Computed values

Compound & Symmetry & System & Functional & Density of states N(E) averaged over approximately E$_{F}$ ± 0.2 eV [states/eV per atom] & Average in-plane stress (tensile positive) [GPa] \\
\hline
Ni2AgCuIn2 & P3m1 & -3% biaxial strain in the (11-20) plane & r2SCAN+rVV10 & 0.441 & -7.407 \\